Computed values

pair of neutral Cu and Pt atoms in vacuum, lowest-energy electronic solution found, vs. two non-interacting atoms / scalar-relativistic MP2 (remark: not checked against measurements) / interaction energy at a separation of 0.9 Å: 267.3 eV
hydroxylated m-HfO₂(1̄11) slab with 2.3 singly coordinated and 2.3 bridge-bonded OH groups per nm² of surface, C atom (bonded to O and Co) of intact adsorbed CoCp(CO)2, adsorption density 0.76 nm⁻² / r2SCAN ΔSCF on r2SCAN+rVV10 geometries (remark: not checked against measurements; a bond of the surface opens) / initial-state part of the C 1s shift (relative to C bonded to O and Co in gaseous CoCp(CO)2): 0.33 eV
pair of neutral Pd and Sb atoms in vacuum, lowest-energy electronic solution found, vs. two non-interacting atoms / scalar-relativistic MP2 (remark: not checked against measurements) / interaction energy at a separation of 1.5 Å: 26.82 eV / interaction energy at a separation of 1.6 Å: 15.94 eV / interaction energy at a separation of 1.8 Å: 4.397 eV / interaction energy at a separation of 2 Å: -0.103 eV / interaction energy at a separation of 2.2 Å: -1.395 eV / interaction energy at a separation of 2.4 Å: -1.720 eV
(0001)-oriented β-Si₃N₄ covered by NH₂ and NH species at respective areal densities of 6.0 and 6.0 per nm², etch step (*N)2TiF2 + HF(g) → (*N)TiF3 + *NH (HF breaking the Ti-N back bond; once the site has reacted with 1 HF; Ti in place of the reacting Si atom; the site also has a dative bond to *NH2), simulation box with 1.50 nm² in-plane area / rev-vdW-DF2//r2SCAN+rVV10 (remark: not checked against measurements; other bonds change too) / product energy relative to the separated reactants at the best site found: -1.52 eV
sapphire (aluminium oxide), Ge atom occupying an Al lattice site, 1E20 defects/cm3 of charge -3, Ge relaxes away from the ideal site, phonon scattering by carriers not included / r2SCAN + T-matrix and Boltzmann transport (remark: this method missed its lab check on dopants that give free carriers) / average mass-only phonon-defect scattering rate at 2 THz: 0.24 ns⁻¹ / average mass-only phonon-defect scattering rate at 3 THz: 1.6 ns⁻¹ / average mass-only phonon-defect scattering rate at 4 THz: 8.0 ns⁻¹ / average mass-only phonon-defect scattering rate at 6 THz: 140 ns⁻¹ / average mass-only phonon-defect scattering rate at 8 THz: 87 ns⁻¹ / average mass-only phonon-defect scattering rate at 12 THz: 39 ns⁻¹
alpha-quartz silicon(IV) oxide (space group P3₂21), silicon–oxygen divacancy (V(Si)–V(O)), q = 0 / r2SCAN (remark: the pair came apart as it relaxed) / QTAIM charge of a single Si atom 3.9 Å away from the defect centre: 3.21 e / QTAIM charge of a single Si atom 4.2 Å away from the defect centre: 3.22 e / QTAIM charge of a single O atom 5.0 Å away from the defect centre: -1.61 e / average Bader charge of 2 O atoms 5.1 Å from the defect center: -1.61 e / QTAIM charge of a single Si atom 5.4 Å away from the defect centre: 3.23 e / QTAIM charge of a single Si atom 5.7 Å away from the defect centre: 3.24 e
diamond cubic Si (space group Fd-3m), C on Si's site next to Zn on Si's site, net spin 1 μB at charge -1 and 0 μB at charge -2 / HISS (remark: such values missed their lab check) / structural relaxation energy of the q = -1 state from the atomic positions of the q = -2 state: 0.20 eV / electron–phonon coupling strength (Huang–Rhys factor) in charge state -1, from the geometry of charge state -2: 8.3 / effective vibrational energy ħΩ of the charge -1 state along the -1/-2 configuration coordinate: 24 meV / structural relaxation energy of the q = -2 state from the atomic positions of the q = -1 state: 0.24 eV / electron–phonon coupling strength (Huang–Rhys factor) in charge state -2, from the geometry of charge state -1: 8.1 / effective vibrational energy ħΩ of the charge -2 state along the -1/-2 configuration coordinate: 29 meV
OSiO(ads) → SiO(ads) + O(ads) on the Rh(211) surface / rev-vdW-DF2 (remark: this method missed its lab check) / activation energy from the adsorbed reactant: 1.42 eV
P_Al at the Σ5 (310)[001] STGB in L1₂ Al₃Sc, area per solute atom of 1.06 nm² / r2SCAN (remark: not checked against measurements) / lowest segregation energy, referenced to a substitutional site in bulk Al₃Sc (negative values favour segregation): -1.08 eV
amorphous InGaZnO4 (cooled at 270 K/ps), H atom (neighbours In at 1.88 Å (which has 4 O), In at 2.07 Å (3 O); nearest O at 2.62 and 2.68 Å) at an O vacancy holding one H (charge -1; as H on metal; the missing O was bonded to 2 In and 1 Zn; nearest metals In at 1.9 Å, In at 2.0 Å, In at 2.6 Å, Ga at 3.2 Å and Ga at 3.3 Å) / HSE06 on r2SCAN geometries (remark: such values missed their lab check, which had only other elements; a learned potential made the glass; metals trap two of the electrons, and in HSE06 such forms are almost never as stable as charge +1; includes a lasting rearrangement of the glass) / ²H QCC (C_Q): 0.054 MHz / asymmetry η_Q of the quadrupole coupling tensor: 0.20
the reaction Al(CH3)3I* → Al(CH3)3* + I* on Mo(111) / RPBE//rev-vdW-DF2 / activation energy from the adsorbed reactant: 0.24 eV
gas-phase reaction Zn(iBu)Cl → ZnCl + iBu / ωB97M(2)//PBE0-D3(BJ) (remark: the same calculation in ωB97M-V missed its lab check) / enthalpy of bond dissociation at 298 K: 307.3 kJ mol⁻¹